DFT results

At the r2SCAN+U level, Ca5CoO6 [C2/m] shows an effective mass of electrons along the crystallographic a axis of 3.5 m_0, an effective mass of electrons along the ab-plane normal of 5.0 m_0 and a m_e*[010] of 9.0 m_0.
According to r2SCAN, orthorhombic strontium platinum sulfide SrPtS₃ [Pnma] has a m_e*[010] of 0.38 m_0, an electron effective mass along c of 4.1 m_0 and an effective mass of electrons along the crystallographic a axis of 5.7 m_0.
At the r2SCAN+U+rVV10 level, monoclinic gallium vanadium chloride Ga₂VCl₈ [C2/c] shows an electron effective mass in a direction tilted 13 degrees from the c axis of 0.50 m_0, a m_e*[010] of 0.59 m_0 and an electron mass in a direction 13° away from the perpendicular to the b–c plane of 1.1 m_0.
At the r2SCAN+rVV10 level, trigonal potassium yttrium cadmium chloride KYCdCl₆ [P3̄1c] shows an effective mass of conduction electrons within the a–b plane of 0.82 m_0 and an electron effective mass along c of 5.9 m_0.
At the r2SCAN+U level, NiGa2MoO6 [C2/c] shows an electron mass 6° off the ab-plane normal of 7.3 m_0, an electron effective mass m_e* at 6° from a of 21 m_0 and a m_e*[010] of 28 m_0.
According to r2SCAN, monoclinic Ag₂ZnSiO₄ [Pc] has an electron mass 2° off the ab-plane normal of 0.31 m_0, an electron effective mass m_e* at 2° from a of 0.36 m_0 and a m_e*[010] of 0.42 m_0.
At the r2SCAN level, Ba2TiOF6 [Cc] shows an electron effective mass along c of 14 m_0.
According to r2SCAN, rhombohedral potassium erbium oxide KErO₂ [R3̄m] has an effective mass of conduction electrons within the a–b plane of 0.66 m_0 and an electron effective mass along c of 0.66 m_0.
According to r2SCAN+rVV10, triclinic C₉H₉N₃O₂S₂ [P1̄] has an electron effective mass at 11° from [101] of 1.5 m_0, an electron effective mass at 13° from the normal to the ac plane of 4.2 m_0 and an electron effective mass at 27° from [111̄] of 4.7 m_0.
At the r2SCAN+U level, monoclinic Ca₂MnSbO₆ [P2₁/m] shows a m_e*[010] of 0.51 m_0 and an electron effective mass along c of 4.7 m_0.
According to r2SCAN, orthorhombic barium calcium gold nitride BaCaAuN [Cmcm] has an effective mass of electrons along the crystallographic a axis of 0.24 m_0, an electron effective mass along c of 0.80 m_0 and a m_e*[010] of 1.8 m_0.
According to r2SCAN, monoclinic CaCuTeO₅ [C2/c] has an electron effective mass m_e* at 16° from a of 3.7 m_0, an electron mass 16° off the ab-plane normal of 7.7 m_0 and a m_e*[010] of 8.2 m_0.
At the r2SCAN+rVV10 level, tetragonal cesium rubidium calcium phosphide CsRbCa₂P₂ [P4mm] shows an effective mass of conduction electrons within the a–b plane of 0.30 m_0 and an electron effective mass along c of 0.44 m_0.
At the r2SCAN level, orthorhombic Na₂S₂O₆·2H₂O [Pnma] shows a m_e*[010] of 1.2 m_0, an effective mass of electrons along the crystallographic a axis of 1.9 m_0 and an electron effective mass along c of 4.9 m_0.
According to r2SCAN, monoclinic arsenic dioxide (AsO₂) [C2/c] has an electron effective mass at 23° from [101̄] of 0.78 m_0, a m_e*[010] of 0.91 m_0 and an electron effective mass at 20° from [101] of 2.0 m_0.
At the r2SCAN level, monoclinic Na₂LiBO₃ [C2] shows an electron effective mass at 21° from [101] of 0.47 m_0, a m_e*[010] of 0.56 m_0 and an electron effective mass at 5° from [101̄] of 0.59 m_0.
According to r2SCAN, orthorhombic samarium indium sulfide Sm₃InS₆ [Pnnm] has an electron effective mass along c of 0.33 m_0, an effective mass of electrons along the crystallographic a axis of 0.60 m_0 and a m_e*[010] of 1.4 m_0.
According to r2SCAN, orthorhombic BaCu(SeO₃)₂ [Pmn2₁] has an effective mass of electrons along the crystallographic a axis of 1.7 m_0 and an electron effective mass along c of 3.6 m_0.
According to r2SCAN+U, triclinic lanthanum magnesium titanium oxide La₄MgTi₃O₁₂ [P1̄] has an electron effective mass at 26° from the normal to the ac plane of 3.6 m_0, an electron effective mass at 14° from [011] of 4.6 m_0 and an electron effective mass m_e* at 17° from a of 8.6 m_0.
According to r2SCAN+rVV10, Cu2SiTe3 [Cc] has an electron effective mass at 2° from [101] of 0.22 m_0, an electron effective mass at 2° from [101̄] of 0.40 m_0 and a m_e*[010] of 0.56 m_0.
According to r2SCAN+U, orthorhombic zinc manganese fluoride ZnMn₃F₈ [C222] has an electron effective mass along c of 0.55 m_0, a m_e*[010] of 0.56 m_0 and an effective mass of electrons along the crystallographic a axis of 0.61 m_0.
According to r2SCAN, hexagonal Cs₂BO₃ [P6₃/mmc] has an effective mass of conduction electrons within the a–b plane of 9.2 m_0 and an electron effective mass along c of 16 m_0.
At the r2SCAN+rVV10 level, rhombohedral strontium bismuth bromide Sr₂BiBr [R3̄m] shows an effective mass of conduction electrons within the a–b plane of 0.22 m_0 and an electron effective mass along c of 0.28 m_0.
According to r2SCAN, monoclinic barium magnesium pyrophosphate (BaMgP₂O₇) [P2₁/c] has an electron mass 8° off the ab-plane normal of 0.47 m_0, an electron effective mass m_e* at 8° from a of 0.55 m_0 and a m_e*[010] of 0.56 m_0.
According to r2SCAN, orthorhombic sodium magnesium indium fluoride Na₂MgInF₇ [Pnma] has a m_e*[010] of 0.62 m_0, an effective mass of electrons along the crystallographic a axis of 0.62 m_0 and an electron effective mass along c of 0.64 m_0.
According to r2SCAN+U, tetragonal sodium manganese oxide Na₂Mn₂O₃ [P4₃2₁2] has an effective mass of conduction electrons within the a–b plane of 0.48 m_0 and an electron effective mass along c of 0.47 m_0.
At the r2SCAN+U level, monoclinic strontium calcium vanadium oxide Sr₃CaV₄O₁₂ [Cm] shows an effective mass of electrons along the crystallographic a axis of 0.80 m_0 and an effective mass of electrons along the ab-plane normal of 18 m_0.
At the r2SCAN+U level, orthorhombic manganese tungstate (MnWO₄) [Cmcm] shows an effective mass of electrons along the crystallographic a axis of 5.6 m_0, a m_e*[010] of 6.0 m_0 and an electron effective mass along c of 8.8 m_0.
At the r2SCAN level, monoclinic Zr₂ON₂ [C2] shows an electron effective mass m_e* at 14° from a of 0.97 m_0, a m_e*[010] of 2.5 m_0 and an electron mass 14° off the ab-plane normal of 2.9 m_0.
According to r2SCAN+U, monoclinic barium silver nickel fluoride BaAg₂NiF₆ [P2₁/c] has a m_e*[010] of 0.49 m_0, an electron effective mass at 11° from [101̄] of 0.51 m_0 and an electron effective mass at 24° from [101] of 0.54 m_0.
At the r2SCAN+rVV10 level, monoclinic Ba₂SnSe₂S₂ [P2₁/m] shows an electron effective mass in a direction tilted 4 degrees from the c axis of 0.34 m_0, a m_e*[010] of 0.45 m_0 and an electron mass in a direction 4° away from the perpendicular to the b–c plane of 1.1 m_0.
According to r2SCAN+rVV10, C2H4N8O2Zn [C2/c] has an electron effective mass in a direction tilted 4 degrees from the c axis of 2.8 m_0, an electron mass in a direction 4° away from the perpendicular to the b–c plane of 5.7 m_0 and a m_e*[010] of 14 m_0.